Computed values

| crystal | symmetry | case | method | remark | result |
|---|---|---|---|---|---|
| reaction AlH3(N(CH3)3)* → AlH3* + N(CH3)3* on Al-terminated γ-TiAl(110) precovered with 8.8 Cl per nm² | - | A = 1.37 nm² | harmonic transition-state theory on optB88-vdW//rev-vdW-DF2 | the same calculation in rev-vdW-DF2 missed its lab check on clean surfaces' barriers; the layer has a lower arrangement that the search missed; the surface itself rearranges; counts from the reactant's rearranged layer; the search may have missed a lower arrangement of the layer; may include a further rebuilding of the surface; the layer is metastable; only an estimate, as no saddle converged; may be too fast, as any rise to the separated fragments isn't counted | log10 of the reaction probability per collision from the gas (300 °C, if the layer doesn't block it) 0.0 |
| luzonite AlAs$_{4}$Ga$_{3}$ | - | scandium incorporated on the gallium sublattice, alloy with an ordered atomic arrangement | HSE06 | - | only stable charge 0.00 e |
| monoclinic O$_{2}$Zr | - | complex formed by niobium incorporated on the zirconium sublattice and a missing zirconium atom, energetically preferred configuration in each charge state | r²SCAN | the supercell may bias an open shell's anisotropy; not checked against measurements | slope of the formation energy with tensile biaxial strain in the (001) plane (charge -4, Fermi level at the valence band top) -232 meV/%; slope of the formation energy with tensile strain under uniaxial stress along [100] (charge -4, Fermi level at the valence band top) -182 meV/% |
| diffusion of the pair of substitutional Ti and a vacancy on Al sites along the Σ5 (210)[001] symmetric tilt grain boundary in L12 Al3Sc | - | - | r²SCAN | not checked against measurements; not relaxed in its magnetic state | migration barrier (along [001]) 1.06 eV; migration barrier (along [1-20]) 1.43 eV; migration barrier in the easiest direction minus the bulk's -0.10 eV; migration barrier in the easiest direction minus the bulk's, plus the segregation energy -1.31 eV |
| hexagonal La2O3 | P-3m1 | Fe on La's site, charge +3, spin 2, about C1 symmetry, nucleus: La with 7 O at 2.31 to 2.71 Å, 6.01 Å from the atom with the most spin | r2SCAN on HSE06 geometries | hardly checked against measurements for such a metal; this charge is never the stable one; a lower, rearranged state exists; the isotropic part lacks core polarization | isotropic ¹³⁹La hyperfine coupling a 3.18 MHz; axial ¹³⁹La hyperfine coupling b (A∥ = a + 2b) 9.36 MHz |
| amorphous In-Zn oxide (In:Zn = 1:2) | - | O atom (neighbours Zn at 1.95 Å (which has 4 O), In at 2.02 Å (5 O), In at 2.04 Å (4 O); 2.39 Å from the defect) at an O vacancy (charge +2; the missing O was bonded to 3 In and 1 Zn; nearest metals In at 2.3 Å, Zn at 2.5 Å, In at 2.7 Å, In at 3.2 Å and In at 3.3 Å), 1 eV broadening, energy scale calibrated to ZnO's measured peak | r2SCAN with half a core hole | such values missed their lab check; a learned potential made the glass | onset of the O K-edge absorption (where the cross-section reaches 0.25 Mb) 531.15 eV; centroid of the O K-edge absorption (over 528 to 548 eV) 538.47 eV; peak energy of the O K-edge absorption (1st of 2 peaks) 533.5 eV; peak energy of the O K-edge absorption (2nd of 2 peaks) 536.3 eV |
| amorphous 4:1:1 indium-gallium-zinc oxide | - | O atom (bonded to 3 In and 1 Ga; 3.37 Å from the defect) at an O vacancy holding two H (charge +2; as one H on metal and a hydroxyl; the missing O was bonded to 4 In; nearest metals In at 2.1 Å, In at 2.3 Å, In at 2.5 Å, In at 2.6 Å and Ga at 3.3 Å) | HSE06 on r2SCAN geometries | such values missed their lab check; a learned potential made the glass | quadrupole coupling C_Q of ¹⁷O -2.68 MHz |
| decomposition Si(CH$_{3}$)$_{2}$(CHCH$_{2}$)* → Si(CH$_{3}$)$_{2}$* + CH$_{2}$CH* on CuAl(001) in its η2 phase (Al/Cu-terminated, axes b < c < a) | - | - | harmonic transition-state theory on rev-vdW-DF2 | this method missed its lab check on barriers | log10 of the forward rate constant in s⁻¹ (200 °C) -2.5; log10 of the forward rate constant in s⁻¹ (300 °C) 0.6; log10 of the forward rate constant in s⁻¹ (400 °C) 2.7; log10 of the backward rate constant in s⁻¹ (300 °C, per site at unit coverages) 6.7 |
| adsorbate-free W(110) surface | - | ordered monolayer of the amine C6H7N (R-NH2 → RNH2*, R = phenyl), 3.54 molecules/nm², 1 per cell | optB88-vdW on rev-vdW-DF2 geometries | this kind of calculation missed its lab check; such changes were mostly too negative; noisy by about 0.05 eV; a ring has leant over, and binds through its carbons | change in work function on coating -1.88 eV |
| solid Cr(C6H5Cl)(CO)3 (C6H5Cl has SMILES Clc1ccccc1) | - | molecular solid, SG P212121, 4 f.u./primitive cell | rev-vdW-DF2 | this method missed its lab check on differences between like compounds | change in zero-point energy on sublimation -3.8 kJ/mol |
| amorphous Ga-Zn oxide (Ga:Zn = 1:2) | - | Ga atom (with a share of the trapped electrons; neighbours O at 1.90, 1.96 and 1.97 Å; nearest metal Zn at 2.38 Å; 2.71 Å from the defect) at an O vacancy holding one H (charge -1; as H on metal; the missing O was bonded to 1 Ga and 2 Zn; nearest metals Zn at 1.3 Å, Zn at 2.0 Å, Ga at 2.7 Å, Ga at 3.2 Å and Ga at 3.4 Å) | HSE06 ΔSCF on r2SCAN geometries | not checked against measurements; a learned potential made the glass; metals trap two of the electrons, and in HSE06 such forms are almost never as stable as charge +1; without the cell's charged background, about 0.2 eV higher per unit of positive charge | core-level Ga 2p binding-energy shift (relative to its element's mean in the defect-free film) -0.60 eV |
| reaction Rh(MeCp)(chd)* → Rh(cyclo[C(CH2)CHCHCHCH])(chd)* + H* on Rh(211) precovered with 7.9 O per nm² | - | 1.78 nm² cell, chd: 1,3-cyclohexadiene | harmonic transition-state theory on RPBE//rev-vdW-DF2 | the layer rearranges into a higher form than its reference, and a lower one may exist; may be too fast, as any rise to the separated fragments isn't counted | log10 of the reaction probability per collision from the gas (300 °C, if the layer doesn't block it) -29.8 |
| amorphous In-Ga-Zn oxide (In:Ga:Zn = 2:3:1) | - | O atom (bonded to 2 In and 1 Ga; to 1 In and 2 Ga without the defect; 2.04 Å from the defect) at an O vacancy (charge +2; the missing O was bonded to 4 In; nearest metals In at 2.0 Å, In at 2.3 Å, In at 2.3 Å, In at 2.4 Å and Ga at 3.8 Å) | LAK on r2SCAN geometries | such values missed their lab check; a learned potential made the glass; includes a lasting rearrangement of the glass | quadrupole coupling C_Q of ¹⁷O 4.07 MHz |
| single Mo adatom on Al(111) with 0.25 ML Zn substituted into the top layer | - | - | r2SCAN+rVV10 | this method missed its lab check on metal adatoms; a lower site may have been missed; functionals disagree on its spin; the added element's arrangement is assumed; one such structure, met by chance | adsorption energy from the free atom, once it has entered or rearranged the surface -5.624 eV |
| Si-precovered Ru(10$\bar{1}$5) (5.9 Si per nm²) with adsorbed RuO$_{4}$ | - | A = 1.35 nm² | rev-vdW-DF2 | this method missed its lab check on clean surfaces | adsorption energy (negative if bound) -6.63 eV |
| diamond (space group Fd-3m) doped with 3.12 at.% substitutional antimony on carbon sites (5.5×10²¹ atoms/cm³) | - | non-SOC calculation, ordered array of neutral impurities, host at its undoped r2SCAN lattice constants | r²SCAN | not checked against measurements | dopant scattering potential for electrons (rms matrix element times cell volume, between states 1.25 Å⁻¹ apart and 0.34 eV from the band edge) 21 eV Å³ |